| Formula | Space group | Case | Functional | Remark | Result |
|---|---|---|---|---|---|
| CN4Y5 | R-3m, rhombohedral | - | DFT (PBEsol) | - | calculated band gap 0.0 eV |
| CuNi3 | C2/m, monoclinic | (010) facet, 7.4 Å thin film | vdW-DF2 | doubtful: it includes the strain energy of another functional's geometry | specific surface energy 1.5 J/m² |